Mg3WN4 [Pmn21, no. 31], Co replacing Mg, at (0.25, 0.33, 0.5) on the 4b Wyckoff position by r2SCAN with HSE06 band edges => zero phonon line (electron capture at charge +1) 3.40 eV, relaxation energy (electron capture at charge +1) 0.48 eV, mean phonon energy (electron capture at charge +1) 82 meV, lower bound on the Huang Rhys factor (electron capture at charge +1) 5.9, classical barrier to nonradiative capture (electron capture at charge +1) 4.42 eV, emission peak if radiative (electron capture at charge +1) 2.92 eV
La6PtAg5 [Cmmm], (010) surface, ending in Ag over Ag and 2 La by r2SCAN meta-GGA => work function 2.86 eV